First-principles data

formula  space group  method  harmonic average of the effective mass of holes over crystal directions [mₑ]
BaAl2TiO6  R32  PBEsol  0.948